hexagonal NbSn (space group P6₃/mmc) by r2SCAN => E_form 0.25 eV/atom
monoclinic YZn₄Ge₂ (space group C2/m) by r2SCAN => cell volume per atom 18.0 Å³/atom
Zn3V2N5 (space group Cmc21) by r2SCAN => compression modulus 170 GPa
rhombohedral niobium dioxide fluoride (NbO₂F) (space group R3̄m) by r2SCAN => magnetic moment 0.00 μB/atom
half-Heusler TiPdSb by r2SCAN => E_form -0.56 eV/atom
orthorhombic B₄O₃N₂ (space group Fdd2) by r2SCAN => cell volume per atom 10.0 Å³/atom
monoclinic La₃AgO₅ (space group P2₁/m) by r2SCAN => density ρ 6.18 g/cm³, energy above the convex hull of competing phases 30 meV atom⁻¹, atomization energy per atom 6.29 eV/atom
rhombohedral ZrSbN₃ (space group R3c) by r2SCAN => cell volume per atom 12.4 Å³/atom